Simulation summary

According to TM, CsScS2 (P63/mmc) has an average electron effective mass of 0.53 m_0. At the HSE06 level, RbSrBiBr6 (P312, no. 149) shows an average electron effective mass of 1.06 m_0.